Hf₃Zr₂C₂N₃ (C2/m, no. 12), Bi incorporated on the Hf sublattice (next to 3 C and 3 N), 1 in every 9 substituted / SCAN+rVV10 / density of electronic states g(E) within roughly 0.4 eV on either side of the Fermi level 0.222 states/eV per atom
Y2RuIn3 (P63/mmc) / HSE12s / density of electronic states g(E) within roughly 0.4 eV on either side of the Fermi level 0.418 states/eV per atom
ZrTi₅Pt₄Ni₂ (Pm, no. 6) / BEEF-vdW / density of electronic states g(E) within roughly 0.4 eV on either side of the Fermi level 0.851 states/eV per atom
PdSn₄ (C2/m, no. 12) / BEEF-vdW / density of electronic states g(E) within roughly 0.4 eV on either side of the Fermi level 0.448 states/eV per atom